SiI3N(C(CH3)(NCH3))(CH3) adsorbed on Si-terminated IrSi(011) (axes b < a < c); RPBE//rev-vdW-DF2 (remark: the same calculation in rev-vdW-DF2 missed its lab check; a lower, chelated state may have been missed); ΔE_ads (negative for stable adsorption) 0.37 eV; formation energy, gas references CH4, NH3, SiH4, HI and H2 3.68 eV
amorphous Al2O3 with 7.2 OH per 100 Å² of surface, bis(ethylbenzene)molybdenum adsorbed on a full inhibitor layer of butylphosphonic acid (bound by BuPO3H2 + OH* → PC4H10O3* + H2O; 5.4 per nm²), surface cell area 1.11 nm²; transition-state theory on rev-vdW-DF2//r2SCAN+rVV10 (remark: not checked against measurements; crowded by its periodic images; one patch of a glass that a learned potential made; the reference layer relaxed to a lower form; the slab has a lower form; with estimated vibrations); Arrhenius parameter Ea of molecular desorption at 250 °C 0.59 eV; 150 °C rate constant for desorption as the intact molecule, as log10(k/s⁻¹) 11.4; 250 °C rate constant for desorption as the intact molecule, as log10(k/s⁻¹) 12.8